Computed values

hybrid DFT (HSE06) gives Zn on Al's site next to a vacancy of O in alpha-Al2O3 (R-3c) (charge +2, spin 1/2, about C1 symmetry, nucleus: Al with 6 O at 1.84 to 2.00 Å, 1.87 Å from the atom with the most spin) an e²qQ/h of ²⁷Al of 2.33 MHz, an EFG asymmetry parameter η of 0.59, a Voronoi spin population of the atom of -0.003 electrons, a l = 0 projected spin population in the atom's PAW sphere of -0.001 electrons and a local p-channel spin population (PAW-sphere projection) of -0.001 electrons.

r2SCAN on HSE06 geometries predicts that a complex of Zr incorporated on the Al sublattice and H in an interstitial position in aluminum nitride (charge -1, spin 1/2, about Cs symmetry, nucleus: Al with 4 N at 1.85 to 1.91 Å, 3.06 Å from the atom with the most spin) has an e²qQ/h of ²⁷Al of 1.37 MHz and a Voronoi spin population of the atom of 0.015 electrons.